First-principles data

Formula, Case, Method, Strain energy [meV atom⁻¹], Uniaxial stress (tension positive) [GPa]
normal spinel MgAl2O4, [111] axis strained uniaxially by -1.2%, r2SCAN, 1.574, -4.447